Computed values

formula  space group  functional  volume [Å³ per atom]
KAlSTe  I2$_1$2$_1$2$_1$, no. 24  HSE06 hybrid DFT  31.1
ordered Ta$_{0.5}$Nb$_{0.5}$B  P4/mmm, no. 123  GGA-PBEsol  11.9